Simulation summary

At the HSE06 level, Ga₂Al₂SbAs₃ in No. 38 (+0.75% uniaxial deformation along [010]) shows a theoretical energy band gap of 1.16 eV.
At the PET-OMat-S+D3(BJ) (machine-learned potential) level, In3Ga2AlP6 in P3m1 shows a V/N of 22.8 Å³/atom.